DFT (PBEsol) predicts that randomly distributed Rh_W substitutional defects in W (Im-3m, no. 229) (concentration of 12.0 per 100 host sites) has a typical nearest-neighbor distance d(Rh–Rh) of 2.84 angstrom, a typical interatomic distance from rhodium to the closest tungsten atom of 2.66 angstrom and a typical nearest-neighbor distance d(W–W) of 2.67 angstrom.
DFT (PBEsol) predicts that amorphous Rh50Ti50 (melt-quenched) (remark: a learned potential made the glass) has a typical Rh–Rh NN distance of 2.70 angstrom, a typical Rh–Ti distance (closest Ti to each Rh) of 2.46 angstrom and a typical Ti–Ti NN distance of 2.85 angstrom.